When B2 RuGa (-1.5% biaxial strain in the (001) plane) is calculated with PBEsol+DMFT, the computed bandgap energy is 0.00 eV.

When Sc3As2Se in P-3m1 is calculated with LDA, the V/N is 19.3 Å³ per atom.

When C10H4I2N4S4 in #14 is calculated with rVV10, the CBM effective mass is 1.31 m_0.

We ran r2SCANh on Hg3STe2 in #5 (C2 order with 38% unlike pairs) and found that its computed bandgap energy is 1.62 eV.

When Y4SnTe4 in C2/m (+1.5% biaxial strain in the (100) plane) is calculated with r²SCAN, the length of lattice vector a is 14.56 Å, the lattice constant b is 4.446 Å, the cell parameter along the c axis is 10.92 Å, the D_calc is 5.372 g/cc, the mean nearest-neighbour distance is 3.087 Å and the smallest first-neighbour distance of yttrium is 3.069 Å.

When Au3Cu3Ga2 in Pmmm is calculated with r2SCAN+SOC, the ΔE_f is -0.09 eV/atom.

We ran PBEsol+SOC on Cu3As (tricopper arsenide) in #223 (remark: doubtful) and found that its DOS within ~0.2 eV of E_F is 0.275 states/eV per atom.

When stannite Cu2CdSnSe4 in I-42m (+6.75% shear strain between [100] and [001]) is calculated with r²SCAN, the computed bandgap energy is 0.00 eV. Experimentally, unstrained Cu2CdSnSe4 (stannite, I-42m) has a band gap of 0.94 eV (direct).

When L12 Fe3Ga in Pm-3m (-1% uniaxial strain along [110]) is calculated with HSE, the computed bandgap energy is 0.00 eV.

We ran GGA-PBEsol on UAu2Sn in #166 (+1.5% uniaxial strain along [1-100]) and found that its DOS within ~0.4 eV of E_F is 1.725 states/eV per atom, its largest local spin magnetic moment μ_spin is 2.033 μ_B, its E_strained − E_unstrained is 0.839 meV atom⁻¹ and its applied uniaxial stress (σ > 0 for tension) is 0.752 GPa.

We ran r²SCAN on LaOsAl4 in #51 and found that its computed bandgap energy is 0.00 eV.

When HfAu4Cd in #12 (on the lattice of HfAu4Zn) is calculated with MACE-MPA-0 (machine-learned potential), the Voigt–Reuss–Hill shear modulus is 43.29 GPa, the Young's modulus (Voigt–Reuss–Hill average) is 120.0 GPa, the Poisson's ratio ν_H in the Hill approximation is 0.386, the polycrystalline longitudinal sound velocity is 3.747 km/s, the transverse acoustic velocity v_T in polycrystalline form is 1.613 km/s and the θ_D from the mean sound velocity is 207.3 K.